DFT results

crystal; symmetry; system; functional; computed VBM–CBM gap [eV]
Li2InSbSe4; I-4m2; -; HISS; 0.00
ordered Ag2Te0.5Se2.5(110) slab; I4/m, no. 87; d_slab = 12.3 Å; r²SCAN+SOC; 0.00
Fe4Pd5; I4/mmm; -; MS1; 0.00
La3Co2Ga3; C2/m; (010) surface, 10.9 Å film; HSE06; 0.00